DFT results

barium strontium copper arsenide (BaSrCuAs2) (No. 36)
functional: BEEF-vdW
remark: doubtful: it relaxed to a cell whose proportions differ from the given one's by over 8%
N(E) within ~0.2 eV of E_F: 0.667 states/eV per atom